| crystal | system | functional | remark | lower limit of log10 of the uptake rate on Si3N4 over that on SiO2 (150 °C) | lower limit of log10 of the uptake rate on Si3N4 over that on SiO2 (250 °C) | lower limit of log10 of the uptake rate on Si3N4 over that on SiO2 (350 °C) | upper limit of log10 of the uptake rate on Si3N4 over that on SiO2 (150 °C) | upper limit of log10 of the uptake rate on Si3N4 over that on SiO2 (250 °C) | upper limit of log10 of the uptake rate on Si3N4 over that on SiO2 (350 °C) |
|---|---|---|---|---|---|---|---|---|---|
| a-Si3N4 [4.3 NH2 + 4.3 NH per nm²] in comparison with a-SiO2 [4.1 OH per nm²] | initial uptake of tricarbonyl(trimethylenemethane)ruthenium after the inhibitor butanal (100 Pa; a layer with a one-molecule gap in each cell wherever it stays), gas-phase precursor at a pressure of 10 Pa | transition-state theory on ωB97M-V//r²SCAN+rVV10 (no better than guessing on published processes) | r2SCAN+rVV10 missed its lab check on sticking probabilities; first steps on ideal surfaces, not a film's selectivity; one patch of a glass that a learned potential made; the limits are for a further step that takes 1 s or no time; the reference surface relaxed to a lower form; the slab has a lower form; this approach missed its lab check on selectivity | -6.0 | -5.3 | -5.0 | -4.7 | -2.6 | 0.0 |